Simulation summary

Q: What does ωB97M-V//ωB97X-D3(BJ) give for gaseous Ru(cod)(CO) (name: carbonyl(1,5-cyclooctadiene)ruthenium)?
A: The multiplicity of the most stable spin state is 1.